crystal & symmetry & method & cell volume per atom [Å³/atom] \\
\hline
molybdenum diselenide (MoSe$_{2}$) & P-6m2, #187 & r2SCAN+rVV10 & 21 \\
LiAgAl$_{2}$Sn$_{2}$Se$_{8}$ & Imm2, #44 & HSE06 & 24 \\